{"formula": "(213̄4) Bi₆PbO₁₂ surface", "sg": "R3̄, #148", "xc": "r2SCAN", "remark": "perhaps lowered by a distortion", "surface energy per unit area [J m⁻²]": 0.29}
{"formula": "TaNa₂RbO₄", "sg": "I4̄2m, #121", "xc": "r2SCAN", "formation enthalpy [eV/atom]": -2.45}
{"formula": "Sr7Pb3N2", "sg": "Pmna", "case": "(130) surface", "xc": "r2SCAN", "work function φ [eV]": 3.04}
{"formula": "(118) Al₂Cu₃Pd₄ surface", "sg": "I4/mmm, #139", "xc": "r2SCAN", "surface energy per unit area [J m⁻²]": 1.73}
{"formula": "MgCd4Se5", "sg": "I-4", "xc": "Boltzmann equation in r²SCAN+rVV10", "Wigner coherence term as a fraction of the total lattice thermal conductivity at 300 K (r2SCAN, Boltzmann transport) [%]": 2.55, "κ_L anisotropy (max/min) at 300 K from the r²SCAN phonon BTE": 1.19, "smallest eigenvalue of the κ_L tensor at 300 K (r2SCAN-BTE) [W m⁻¹ K⁻¹]": 3.78, "mean relative phonon linewidth at 300 K (BTE, r2SCAN) [%]": 2.10, "r²SCAN+rVV10 κ_l,avg at T = 300 K [W m⁻¹ K⁻¹]": 4.3}
{"formula": "AlSb", "sg": "F4̄3m, #216", "xc": "r²SCAN+rVV10", "lattice thermal conductivity along the a axis at 300 K from the Boltzmann transport equation with r2SCAN [W m⁻¹ K⁻¹]": 56.30, "phonon thermal conductivity along b at 300 K from r²SCAN Boltzmann transport calculations [W m⁻¹ K⁻¹]": 56.30, "c-axis κ_lat at 300 K from first-principles Boltzmann transport (r²SCAN) [W m⁻¹ K⁻¹]": 56.30, "phonon MFP at 50% of cumulative κ_L at 300 K from the Boltzmann transport equation with r2SCAN [nm]": 322.8, "average lattice thermal conductivity κ_L at 300 K without isotope scattering (Boltzmann transport equation, r2SCAN) [W m⁻¹ K⁻¹]": 58.70, "4-phonon to total scattering rate ratio τ_4ph⁻¹/τ_tot⁻¹ for heat-carrying modes at 300 K (r2SCAN with dispersion correction) [%]": 21.2, "experiment": "thermal conductivity 60 W/(m K) (sphalerite, 300 K), thermal conductivity 60 W/(m K) (298 K, undoped)"}
{"formula": "(012) YKSiS₄ surface", "sg": "P2₁, #4", "xc": "r2SCAN", "surface energy per unit area [J m⁻²]": 0.29}
{"formula": "Cs2KCuF6", "sg": "Fm-3m", "xc": "r²SCAN+U", "mean atomic volume [Å3/atom]": 17.9}
{"formula": "GaSb3Te6", "sg": "R3m", "xc": "HSE06+D3", "formation enthalpy [eV/atom]": -0.15}
{"formula": "BaGa2SiS6", "sg": "P1", "xc": "r2SCAN", "ε_inf": 5.20}
{"formula": "Ga₅ZnTi₄", "sg": "P4/m, #83", "xc": "linear response in r²SCAN", "dimensionless e-ph coupling constant": 0.30}
{"formula": "Bi4Sb3Te", "sg": "Pm", "xc": "PBEsol", "resistivity of a square wire of width 8 nm at 300 K [uOhm cm]": 34.1}